DFT results

Crystal  Case  Method  Remark  Reaction energy ΔEr per molecule inserted into the monolayer (from 2.99 to 3.74 molecules/nm², negative if downhill) [eV]  Reaction energy ΔEr per molecule inserted into the monolayer (from 3.74 to 4.99 molecules/nm², negative if downhill) [eV]
clean hexagonal La2O3(0001)  ordered monolayer of the thiol C4H10S (R-SH → RS* + H*, R = butyl, H* on a surface anion)  BEEF-vdW on rev-vdW-DF2 geometries  not checked against measurements; a small difference, which magnifies errors; at one density or more, includes a rearrangement of the surface  -2.3  1.5